MgCdTe2 (R3m), (11-20) surface, 4.6 Å film
functional: PBE+D4
calculated band-gap energy: 2.4 eV

GaAl2As3 (1 0 0) (I-4m2, no. 119), slab thickness = 8.0 Å
functional: HSE
calculated band-gap energy: 1.8 eV

berndtite (tin(IV) sulfide) (P-3m1, no. 164), atomically thin sheet, 4L
functional: LDA (VWN)
calculated band-gap energy: 1.2 eV
expt.: SnS2 (P-3m1): band gap = 2.27 eV (monolayer)

CdZnS2 (P3m1, no. 156)
functional: GGA-PBEsol
calculated band-gap energy: 1.2 eV